Compound; Case; Method; Remark; Result
amorphous Ga2O3 (a-Ga2O3); "O atom (bonded to 3 Ga; 3.97 Å from the defect) (the higher in coupling of 2 such) at interstitial H (charge -1; as a hydroxyl; nearest metals Ga at 2.4 Å, Ga at 2.6 Å, Ga at 2.6 Å, Ga at 2.7 Å and Ga at 2.8 Å)"; DFT (r2SCAN); "such values missed their lab check; a learned potential made the glass; metals trap two of the electrons; includes a lasting rearrangement of the glass"; "¹⁷O quadrupolar coupling constant C_Q 4.99 MHz; asymmetry parameter of the nuclear quadrupole interaction 0.66"
single S atom inserted into amorphous Ti42Si8N50; ZPE-uncorrected, 2.15, 2.33 and 2.52 Å from nearby titanium atoms, at the highest TS of one cell's lowest-barrier percolating path; DFT (r2SCAN); "not checked against measurements; for H in metallic glasses such barriers are mostly above the measured ones; a learned potential made the glass"; permeability activation energy E_Φ per atom referenced to ³S2(g) 0.34 eV
clean (10-10) surface of GaN; "I atom (in H2ISi; bonded to Si, and to Ga of the surface) of reacted SiH2I2 (split into H2ISi (on Ga and N) and I (on Ga)), adsorbed at a surface density of 1.01 × 10¹⁴ per cm²"; PBEsol ΔSCF on r²SCAN+rVV10 geometries; "not checked against measurements; other products may be lower"; chemical shift ΔE_b of the iodine 3d5/2 binding energy relative to iodine bonded to silicon in SiH2I2 vapour -1.13 eV
Pt_6 cluster on TiN(111) with NH at 100% of the next-layer N sites; -; r²SCAN+rVV10; "an idealized termination; this method missed its lab check; reactions weren't searched for, so a lower one may exist"; ΔE (surface-bond-breaking vs lowest-energy intact configuration) -0.80 eV
gaseous Te(iPr)Cl; name: chloro(isopropyl)tellurium; binary-encounter-Bethe (BEB) theory on Hartree-Fock orbitals with an ωB97M-V threshold; this method missed its lab check; peak value of the total electron ionisation cross-section Q_ion 16.1 Å²
c-indium oxide; C at an interstitial site, charge state +4, free-carrier scattering neglected; PBEsol (partly with r²SCAN force constants) + T-matrix and Boltzmann transport; "the same calculation in r2SCAN missed its lab check on dopants that give free carriers; the defect's scattering is probably a little low"; "defect concentration giving Δκ_L/κ_L,0 = −10% at 300 K 1.3e+19 cm⁻³; defect concentration giving Δκ_L/κ_L,0 = −50% at 300 K 2.3e+20 cm⁻³"
centrosymmetric orthorhombic (Pbcn) HfO2 with Si dopants on 6.25% and Ce dopants on 6.25% of the metal sites; fully relaxed, single Hf28Si2Ce2O64 SQS; HSE06 on r²SCAN+rVV10 geometries; not checked against measurements; energy above the polar orthorhombic phase (Pca2_1) -5.4 meV per formula unit
amorphous Ga-Zn mixed oxide with a molar Ga-to-Zn ratio of 5:1; O atom (bonded to 4 Ga at 1.87 to 2.23 Å), quenched, defect-free, sample ID 8; HSE06 on r²SCAN geometries; "such values missed their lab check; a learned potential made the glass"; ¹⁷O quadrupolar coupling constant C_Q 4.43 MHz